r²SCAN+rVV10 predicts that the reaction RuCpEt(CO)2 → Ru(C5H5)Et(CO)* + CO* (RuCpEt(CO)2 = dicarbonyl(cyclopentadienyl)(ethyl)ruthenium) at a full inhibitor layer of aniline (bound by aniline → C6H6N* + ½ H2; 1.9 per nm²) on bare (0001) face of ruthenium (cell footprint 1.57 nm²) (remark: the inhibitors move aside, over an unknown barrier) has a TS Ru···C distance, shorter reacting contact of 1.85 Å and a reacting Ru-C distance at the transition state (longer of two) of 2.59 Å.